Calculated properties

formula  space group  system  theory  remark  result
W5S6Se4  Cm  -1.6% biaxial strain in the (001) plane  PET-OMat-S+D3(BJ) (machine-learned potential)  -  energy relative to the unstrained cell 3.959 meV/atom; mean in-plane stress, positive in tension -2.256 GPa
ZrGeTe4  Cmc21  -2.4% uniaxial strain along [001]  r2SCAN+D3(BJ)  -  energy relative to the unstrained cell 3.778 meV/atom; uniaxial stress, positive in tension -1.685 GPa
Y2C2N4O  C2/c  +1% biaxial strain in the (001) plane  DFT-PBE  -  energy relative to the unstrained cell 1.343 meV/atom; mean in-plane stress, positive in tension 1.949 GPa
Zn2NBr  -  2D form, -2% biaxial strain in its plane  PET-OMat-S (machine-learned potential)  -  energy relative to the unstrained cell 8.491 meV/atom; mean in-plane stress, positive in tension -2.645 N/m
Ge3Si2C  Cm  +3% shear strain between [001] and [010]  PET-OMAD-S (machine-learned potential)  doubtful: the cells may differ in a second way, such as a distortion that only some of them made, so their differences needn't come from the stated change  energy relative to the unstrained cell 2.166 meV/atom
BaPbSn2O6  P4/mmm  +3.6% shear strain between [100] and [001]  MACE-MPA-0 (machine-learned potential)  -  energy relative to the unstrained cell 4.506 meV/atom; shear stress 2.807 GPa
Sc2InN3  C2/m  +5.4% shear strain between [010] and [001]  DFT-PBEsol  -  energy relative to the unstrained cell 13.25 meV/atom; shear stress 6.718 GPa
RhAl5  Amm2  +1.5% uniaxial strain along [010]  MACE-MPA-0 (machine-learned potential)  -  energy relative to the unstrained cell 1.054 meV/atom; uniaxial stress, positive in tension 1.419 GPa
CsW3Cl9  P-3  -0.8% biaxial strain in the (0001) plane  DFT-r2SCAN  -  energy relative to the unstrained cell 0.468 meV/atom; mean in-plane stress, positive in tension -0.207 GPa
2H-CuInO2  -  +1% uniaxial strain along [0001]  DFT-PBEsol  -  energy relative to the unstrained cell 1.007 meV/atom; uniaxial stress, positive in tension 2.460 GPa
Fe4Co3Ni  P4/mmm  +2.25% shear strain between [100] and [001]  MEAM (force field)  -  energy relative to the unstrained cell 2.662 meV/atom; shear stress 3.261 GPa
TiNb2TaO8  Pm  +3.6% biaxial strain in the (010) plane, other dimensions held  SevenNet-0 (machine-learned potential)  -  energy relative to the unstrained cell 32.35 meV/atom; mean in-plane stress, positive in tension 9.757 GPa
ordered W0.25Mo0.75Se2  P-6m2  +1.5% shear strain between [0001] and [11-20]  PBE+D3(BJ)  -  energy relative to the unstrained cell 0.310 meV/atom; shear stress 0.334 GPa
AgAlS2  P3m1  +1% uniaxial strain along [1-100]  DFT-r2SCAN  -  energy relative to the unstrained cell 0.602 meV/atom; uniaxial stress, positive in tension 1.048 GPa
HfSe2  -  2D form, +1.6% uniaxial strain in its plane, at right angles to a shortest lattice vector  DFT-PBE  -  energy relative to the unstrained cell 2.271 meV/atom; uniaxial stress, positive in tension 1.097 N/m
Li3In  Fm-3m  +3% uniaxial strain along [110], other dimensions held  SevenNet-0 (machine-learned potential)  -  energy relative to the unstrained cell 2.058 meV/atom; uniaxial stress, positive in tension 1.213 GPa
FeMnPtNi  Pmmm  +3% biaxial strain in the (001) plane, other dimensions held  MACE-MPA-0 (machine-learned potential)  -  energy relative to the unstrained cell 25.58 meV/atom; mean in-plane stress, positive in tension 9.778 GPa
Pt4Bi7Sb  R3  -0.8% biaxial strain in the (0001) plane  PET-OMat-S (machine-learned potential)  -  energy relative to the unstrained cell 0.971 meV/atom; mean in-plane stress, positive in tension -0.770 GPa
InGa2As3  Imm2  +3% uniaxial strain along [001]  SevenNet-0 (machine-learned potential)  -  energy relative to the unstrained cell 3.505 meV/atom; uniaxial stress, positive in tension 1.533 GPa
In3GaAs2Sb2  P-4m2  -0.75% biaxial strain in the (001) plane  DFT-PBE  -  energy relative to the unstrained cell 0.774 meV/atom; mean in-plane stress, positive in tension -0.510 GPa
K2PtC2  P-3m1  +2% biaxial strain in the (0001) plane, other dimensions held  DFT-PBEsol  -  energy relative to the unstrained cell 2.970 meV/atom; mean in-plane stress, positive in tension 1.055 GPa
MoSeTe  -  2D form, +1.5% uniaxial strain in its plane, at right angles to a shortest lattice vector, other dimensions held  Stillinger-Weber (force field)  -  energy relative to the unstrained cell 2.224 meV/atom; uniaxial stress, positive in tension 1.375 N/m
BaSrTi2O6  I4mm  +1.5% shear strain between [001] and [100]  DFT (LDA)  doubtful  energy relative to the unstrained cell 1.066 meV/atom; shear stress 1.905 GPa
K4ZnCSe  R3m  -2% biaxial strain in the (0001) plane  DFT (LDA)  -  energy relative to the unstrained cell 3.422 meV/atom; mean in-plane stress, positive in tension -1.016 GPa